First-principles data

r²SCAN gives the silicon-calcium pair (Si<sub>Hf</sub>–Ca<sub>Hf</sub>) in monoclinic HfO<sub>2</sub> (C1-symmetric defect with net charge -2) (remark: the structure may be metastable in r2SCAN) an interatomic distance d_Si–O from the defect Si, averaged over 3 adjacent O atoms of 1.652 angstrom and a total magnetic moment (spin contribution) of 0 μ_B.